First-principles data

When Ta5TiIn2 in I4/mmm is calculated with optB88-vdW, the DOS within ~0.4 eV of E<sub>F</sub> is 0.765 states/eV per atom. We ran DFT-r2SCAN on Vac<sub>N</sub><sup>×</sup> (next to 5 Ti and 1 V) in zirconium titanium vanadium nitride ZrTi<sub>4</sub>VN<sub>6</sub> in P1 (36 atoms/cell) and found that its average outward relaxation of the first-neighbor shell around the defect is 0.101 Å and its largest host-atom relaxation distance is 0.120 Å. When a neutral Ag vacancy (site 1 of 2) in Mg5LaAg4 in P4/mmm (40-atom cell, from the pure elements) is calculated with rev-vdW-DF2 (remark: doubtful: it includes the strain energy of another functional's geometry), the formation energy E<sub>f</sub> is 0.77 eV. We ran r²SCAN+rVV10 on the (010) surface of TaNiP in Pnma (3.6 Å film) and found that its computed band-gap energy is 0.00 eV. When a (010) thin film of Mg<sub>2</sub>BN<sub>2</sub>Br (roughly 10 Å in thickness, outermost B sites occupied by Ga) is calculated with DFT-r2SCAN, the valence band maximum below the vacuum level is 5.12 eV. When Ru<sub>2</sub>RhCo<sub>3</sub>Al<sub>6</sub> intermetallic in Pm is calculated with DFT-r2SCAN, the DOS within ~0.4 eV of E<sub>F</sub> is 0.327 states/eV per atom. When a neutral Al vacancy (site 1 of 2) in InAl3N4 in Amm2 (32-atom cell) is calculated with DD-r²SCANH (remark: doubtful: the moment doesn't fit the electron count, so bands are partly filled on this k-mesh), the computed largest energy gap near the Fermi level is 1.073 eV, the computed energy gap between occupied and unoccupied states is 0.000 eV, the net spin magnetic moment per cell is 2 μB and the maximum spin magnetic moment on a single atom is 0.659 μB. When Hf<sub>V</sub> in VMo<sub>7</sub> intermetallic in R-3m (sublattice concentration 1/4) is calculated with optPBE-vdW (remark: doubtful: it includes the strain energy of another functional's geometry), the ΔE<sub>sub</sub> is 0.07 eV. We ran DFT-r2SCAN on the magnesium palladium antimonide Mg<sub>2</sub>Pd<sub>3</sub>Sb in C2/m and found that its average volume per atom is 16.6 Å^3/atom. In experiments on undoped GaN (P63mc), the band gap is 3.36 eV (bulk). When Al<sub>Ga</sub> in rock-salt gallium mononitride (x_Al = 6.25%) is calculated with evGW@r²SCAN, the computed largest energy gap near the Fermi level is 2.089 eV and the computed energy gap between occupied and unoccupied states is 2.089 eV. We ran HISS on the (1 1 0) surface of BaCuBi intermetallic in I4<sub>1</sub>md (10.0 Å thick) and found that its computed smallest direct gap is 0.933 eV. When Cd3HgS4 in Amm2 is calculated with HSE12, the hole eff. mass (directional harmonic avg.) is 0.328 mₑ. We ran SCAN on a neutral O interstitial in Hf2IrAl8 in P4/mmm (33-atom cell) and found that its DOS within ~0.4 eV of E<sub>F</sub> is 0.346 states/eV per atom. We ran DFT-r2SCAN on the (11-20) surface of SrIrCoO6 in P312 (10.1 Å film) (remark: doubtful) and found that its surface energy is 0.83 J m-2. When the (100) surface of Nb6Mo in C2/m (5.1 Å film) is calculated with SOGGA, the DOS within ~0.2 eV of E<sub>F</sub> is 1.344 states/eV per atom. We ran DFT-r2SCAN on a neutral Y interstitial in Y2Cu2Ga in C2/m (35-atom cell, from the pure elements) and found that its formation energy E<sub>f</sub> is 3.01 eV. We ran DFT-r2SCAN on the (0 0 1) surface of CaLa<sub>2</sub>Zn intermetallic in Immm (6.1 Å thick) and found that its surface energy is 0.95 J m-2. When the (100) surface of Au3Sn2 in Fdd2 (8.6 Å film) is calculated with DFT-PBEsol, the electron work function is 4.44 eV. We ran DFT-PBEsol on the Zn<sub>2</sub>GaPN<sub>4</sub> (1 0 0) surface in I-4 (4.5 Å thick) and found that its electron affinity χ is 4.76 eV. When Ag<sub>Pt</sub> in A15 Mo<sub>3</sub>Pt (sublattice concentration 1/8) is calculated with r²SCAN+SOC, the DOS within ~0.4 eV of E<sub>F</sub> is 0.931 states/eV per atom. When the Sc<sub>2</sub>NO (1 1 0) surface in C2/c (9.5 Å thick) is calculated with DFT-HSE06, the DOS within ~0.2 eV of E<sub>F</sub> is 0.221 states/eV per atom. We ran GAM on the (0 1 0) surface of Co<sub>2</sub>Pt<sub>2</sub>Cu intermetallic in Imm2 (5.4 Å thick) and found that its DOS within ~0.2 eV of E<sub>F</sub> is 1.244 states/eV per atom, its DOS spin polarization near E<sub>F</sub> is -70.14 % and its maximum spin magnetic moment on a single atom is 2.099 μB. We ran DFT-PBEsol on Zn substituting for Ga in GaBAs2 in P3m1 (1 in 9) and found that its computed energy gap between occupied and unoccupied states is 0.000 eV. We ran r²SCAN+D3(BJ) on neutral V_O (5-fold site) in O6 Ru1 Sc1 Sr2 in C2/m (30-atom supercell, elemental reference states) (remark: not the ground state; doubtful: it includes the strain energy of another functional's geometry) and found that its formation energy E<sub>f</sub> is 4.11 eV. When a neutral Sc-on-Ba antisite (site 2 of 2) in Ba3ScFe2O9 in P-3m1 (30-atom cell) is calculated with DFT-HSE06, the DOS within ~0.4 eV of E<sub>F</sub> is 0.075 states/eV per atom, the DOS spin polarization near E<sub>F</sub> is 92.83 %, the net spin magnetic moment per cell is 15 μB and the maximum spin magnetic moment on a single atom is 4.061 μB. We ran DFT-HSE06 on P<sub>O</sub> (14-fold site) in La<sub>3</sub>SiN<sub>3</sub>O<sub>2</sub> in Fmm2 (sublattice concentration 1/8) and found that its computed largest energy gap near the Fermi level is 2.233 eV, its computed energy gap between occupied and unoccupied states is 0.000 eV, its net spin magnetic moment per cell is 0.999 μB and its maximum spin magnetic moment on a single atom is 0.126 μB. When GeSiC in I4<sub>1</sub>md is calculated with vdW-DF2, the DOS within ~0.2 eV of E<sub>F</sub> is 0.088 states/eV per atom. We ran DFT-PBEsol on Sn<sub>Cu</sub> (site 2 of 2) in orthorhombic Cu<sub>3</sub>AsS<sub>4</sub> (sublattice concentration 1/12) and found that its ΔE<sub>sub</sub> is 0.87 eV. When V<sub>Sb</sub><sup>×</sup> (8-fold site) in copper zirconium antimonide CuZr<sub>2</sub>Sb<sub>3</sub> in P-4m2 (24-atom supercell, referenced to the pure elements) is calculated with PET-OMat-S (machine-learned potential), the formation energy E<sub>f</sub> is 2.72 eV. We ran DFT (LDA) on Si<sub>P</sub> in LaPS in Pnma (x_Si = 12.5%) (remark: doubtful) and found that its net spin magnetic moment per cell is 0.250 μB and its maximum spin magnetic moment on a single atom is 0.032 μB. We ran WC on the silver nickel gallium fluoride AgNi<sub>2</sub>GaF<sub>8</sub> in Cmmm and found that its computed band-gap energy is 0.30 eV. When V<sub>Al</sub><sup>×</sup> in Ti<sub>2</sub>AgAl<sub>3</sub> intermetallic in R-3m (24 atoms/cell) is calculated with MS-PBEl (remark: doubtful), the net spin magnetic moment per cell is 8.888 μB and the maximum spin magnetic moment on a single atom is 0.872 μB.